Simulation summary

1. Zn adatom on single-layer 1T-PtSe2: r²SCAN+rVV10 shortest distance to an Se atom at the transition state of the lowest-barrier hop 2.98 Å, adatom height at the transition state of the easiest hop, relative to the clean surface's outermost atom 2.34 Å, q_Bader(TS), lowest-barrier hop 0.15 e, magnitude of the Hirshfeld atomic spin population N↑ − N↓ of the adatom at the easiest hop's saddle point 0.00 Bohr magnetons
2. lone magnesium adatom on monolayer WSe2: r²SCAN+rVV10 nearest-neighbour distance to Se at the preferred adsorption site 3.10 Å, adsorption height at the most stable site, measured from the clean surface's topmost atom 2.45 Å, QTAIM (Bader) charge at the minimum-energy site 0.47 e, adatom local spin magnetic moment, magnitude, by Hirshfeld analysis at the energetically most favourable site 0.00 Bohr magnetons